With GGA-PBEsol, we obtain for ordered Ga₀.₂Al₀.₈P₀.₈As₀.₂(100) surface [No. 44] (3.9 Å film) an ionisation energy of 5.9 eV.
With r²SCAN, we obtain for the (101) surface of LiYS2 [I41/amd] (9.7 Å film) an ionisation energy of 6.1 eV.
Calculations on a (001)-oriented surface of calcium nitride hydride (Ca₂NH) [No. 227] (12.5 Å film) with r2SCAN+D3(BJ) yield an ionisation energy of 3.1 eV.
Calculations on substitutional Ti on the vanadium site in a sheet of V₂CdBr₆ (1 in 10) with HSE yield an ionisation energy of 5.6 eV.